Computed values

HSE06 gives Mo4AlGeC2 [P-6m2] an energy of formation of -0.13 eV/atom.
PET-OMat-S (machine-learned potential) gives Al3 Ta2 Zn3 [Pmmm] a bulk modulus of 127 GPa.
r2SCAN predicts that ordered Na₀.₂₅Li₀.₇₅O [P1] (chemically ordered, P1) (remark: doubtful: a label or description may not fit the structure that was computed) has an energy of formation of -1.46 eV/atom.
PBEsol predicts that Ge1 Si5 [C222] has an energy of formation of 0.01 eV/atom.